Computed values

NaGeN (P6_3mc, hexagonal); r2SCAN+rVV10; max. AOFM for longitudinal acoustic waves 7.95 10⁻¹⁵ s³/kg; Brillouin figure (n⁷p²/ρv)_max 99.0 10⁻⁹ m² s/kg; dn_avg/dP -2.83 10⁻³ per GPa; largest stress-optical coefficient 13.06 per TPa
La3Ni4 intermetallic (Cmcm, orthorhombic); r2SCAN+rVV10, from the optical spectrum; plasma frequency ωp of the free electrons 2.48 eV
LiHo4Al3 (I4/mmm); r²SCAN; enthalpy of formation -0.4 eV atom⁻¹
Cd4GeSe6 (Cc); r2SCAN's bands fitted to HSE06's (with spin-orbit coupling); energy gap Eg of the band structure used, at the HSE06+SOC level 1.57 eV
Li2NiO2 (P-3m1); the spin-polarised Bethe-Salpeter equation (on G0W0's levels from HSE06); lowest d-d exciton energy (BSE) 0.94 eV
bismuth copper selenide (BiCuSe) (Pmn2_1, orthorhombic); Ziman's formula (on r2SCAN's electron-phonon coupling, with PBEsol's spin-orbit correction); relative increase in electron-phonon resistivity with temperature at room temperature in r²SCAN (spin-orbit correction included, if any) 0.340 % per K
Zr3Co2In3 intermetallic (P-62m, hexagonal); r²SCAN; enthalpy of formation -0.4 eV atom⁻¹
Ag6Zn7 intermetallic (I4/mmm, tetragonal); r²SCAN; atomic volume 15 Å³/atom